First-principles data

ordered WS1.5Te0.5 (P3m1, no. 156), +2% uniaxial strain along [11-20], other dimensions held
functional: vdW-DF2
strain energy Es: 4.353 meV atom⁻¹
uniaxial normal stress (compression negative): 2.967 GPa